r2SCAN+rVV10 predicts that the reaction Zn-O + H2 → Zn-H + H-O of one molecule with one Zn-O bond in InGaZnO$_{4}$ glass (minimum over the sampled bonds of this type) (remark: barely checked against measurements; a learned potential made the glass; probably about 0.2 eV too low, to judge by coupled cluster on molecules; the search is unsure in glasses with a metal; reducing the cations instead may be far more favourable) has a transition state energy E$_{TS}$ (referenced to the free gas and pristine glass) of 0.80 eV.
PBEsol + Landauer transport gives Cl at the coherent twin boundary of a Σ3 (111)[1$\bar{1}$0] symmetric tilt bicrystal of fcc Rh (on Rh sites, solute coverage 5.33 atoms/nm²) (remark: the same calculation in r2SCAN missed its lab check on pure metals' clean boundaries; may not be converged) a change in specific resistance relative to the clean grain boundary of 0.29 fΩ m², a Sharvin-corrected specific resistance of 0.368 fΩ m², a mean electron reflection probability of 44.8 % and a ballistic Landauer conductance per unit area of 1.216 ×10¹⁵ S/m².
DFT-HSE06 gives a regular Si-O bond near the interface of SiO$_{2}$ on Si$_{0.75}$Ge$_{0.25}$(001) strained to Si (0.8 Å into the amorphous SiO2 from interface 1, total charge 0, reaction: Si-O + NH3 → Si-NH2 + H-O) (remark: one path at one site in one model; the bonds that change differ from those named; may include a change elsewhere in the stack; not checked against measurements) an energy of the reaction-path starting point relative to the neutral site and NH$_{3}$ at infinite separation of 0.38 eV, a transition-state energy relative to the isolated neutral site and gas-phase NH$_{3}$ of 2.85 eV and a formation energy of the final state from the neutral site and gas-phase NH$_{3}$ of 2.44 eV.
DFT-HSE06 gives arsenic-site fluorine (FAs) in luzonite-type Ga$_{0.75}$Al$_{0.25}$As (atomically ordered alloy, each species in equilibrium with its pure elemental phase) (remark: not checked against measurements) a ΔH$_{f}$ (E$_{F}$ = E$_{VBM}$ + E$_{g}$/2) of -1.11 eV, an equilibrium charge state for a mid-gap Fermi level of 0.00 e, a formation energy E$_{f}$ of the defect with charge +2 for a Fermi level at the top of the valence band of -2.57 eV, a formation energy E$_{f}$ of the defect with charge 0 for a Fermi level at the top of the valence band of -1.11 eV and a formation energy E$_{f}$ of the defect with charge -2 for a Fermi level at the top of the valence band of 1.79 eV.
LAK on r2SCAN geometries gives an O atom (bonded to 2 In and 2 Ga; 3.37 Å from the defect) at an O vacancy (charge 0; the missing O was bonded to 2 In and 1 Ga; nearest metals Ga at 1.5 Å, In at 1.9 Å, In at 2.4 Å, In at 3.2 Å and Ga at 3.3 Å) in amorphous In-Ga oxide (In:Ga = 2:1) (remark: such values missed their lab check; a learned potential made the glass) a ¹⁷O quadrupolar coupling constant C_Q of 2.09 MHz.
r2SCAN on HSE06 geometries predicts that zirconium-site vanadium in monoclinic zirconium dioxide (spin-1/2 center with charge +2 and roughly C1 symmetry) (remark: a lower, rearranged state exists) has a total net spin on oxygen atoms of 1.05 electrons, a total net spin on vanadium atoms of -0.02 electrons and a total net spin on zirconium atoms of -0.03 electrons.
PBEsol ΔSCF on r2SCAN geometries predicts that the silicon–zinc complex (SiGa–ZnGa) in CuAu-type In$_{0.5}$Ga$_{0.5}$As (In and Ga in alternate (001) planes (the real alloy is mostly random), charge 0, atom: Zn with 4 As at 2.46 to 2.53 Å, part of the defect) (remark: such values missed their lab check, which had only other elements; one k-point can split like atoms by about 0.3 eV) has a Zn 2p core-level binding energy shift relative to substitutional Zn on the Ga site in charge state -1 of 0.26 eV.
transition-state theory on r2SCAN+rVV10 with PBEsol's prefactor predicts that one Sn adatom at the triangular-microfaceted B step of the Pd(111) surface (remark: this method missed its lab check on barriers; the slab's magnetism may be an artefact) has an interlayer mass-transport rate per path, hopping mechanism, downward, at 25 °C of 1.5 s⁻¹, an interlayer mass-transport rate per path, hopping mechanism, downward, at 100 °C of 400 s⁻¹, an interlayer mass-transport rate per path, hopping mechanism, downward, at 250 °C of 230000 s⁻¹ and an interlayer mass-transport rate per path, hopping mechanism, downward, at 400 °C of 7.7e+06 s⁻¹.